- cubic RbPbBr3 in Pm-3m, at 4 GPa: WC directionally averaged hole effective mass (harmonic mean) 0.087 m_0
- Zr2NbMo2C5 in I4/mmm: DFT-PBE DOS within ~0.2 eV of EF 0.403 states/eV per atom